Simulation summary

α-cristobalite SiO2(101) surface with 4.9 NH2 groups per nm², Sn atom (in C6H18N3Sn; bonded to 3 N, and to N of the surface) of the adsorbed product of the step N-H* + Sn(NMe2)4 → N-Sn(NMe2)3* + HNMe2, coverage 0.61 × 10¹⁴ cm⁻²
functional: r²SCAN on r²SCAN+rVV10 geometries
remark: one of several forms of this termination; the surface is metastable, as it has a lower form; the product may have lower forms
Bader charge on Sn in the ground state: 2.10 e
Bader charge of Sn with the core hole (hole charge included): 2.31 e
ΔN_Bader of the adsorbate (core-hole state minus ground state, overestimates charge transfer): 0.20

hydroxylated m-HfO2(001) slab with 7.6 bridge-bonded OH per nm² of surface, N atom (bonded to 2 H and N, and to Hf of the surface; donating an H bond to O) of intact adsorbed N2H4, coverage 0.95 × 10¹⁴ cm⁻²
functional: HSE06 ΔSCF on r²SCAN+rVV10 geometries
remark: not checked against measurements
chemical shift ΔE_b of the nitrogen 1s binding energy relative to nitrogen bonded to 2 hydrogen atoms and to nitrogen in N2H4 vapour: -0.15 eV